First-principles data

At the PBEsol level, the band of the rock of CH3 bonded to Si (mixed with the antisymmetric Si-C stretch of CH3 bonded to Si; the 3rd highest in wavenumber of 3 such; 2 modes per cell) at the reacting site after the step Si-H* + SiMe3(NMe2) → Si-SiMe3* + HNMe2 on Si(110), with one H on each top Si atom (1.3 nm² cell) (remark: not checked against measurements; the product may have lower forms; rough, from few k-points) shows an I<sub>IR</sub> per cell (in-plane, x + y) of 7.2 km/mol.

According to rev-vdW-DF2, the band of the O-H stretch of hydrogen-bonded OH bonded to Si (the lower in wavenumber of 2 such; one mode per cell) at the reacting site after the step O-H* + SiPh(OMe)3 → O-SiPh(OMe)2* + MeOH on hydroxylated α-cristobalite SiO<sub>2</sub>(101) (single silanols, 4.9 OH/nm²) (1.6 nm² surface cell) (remark: not checked against measurements; the product may have lower forms) has an infrared intensity I<sub>⊥</sub> (per cell, field perpendicular to the surface plane) of 270 km/mol.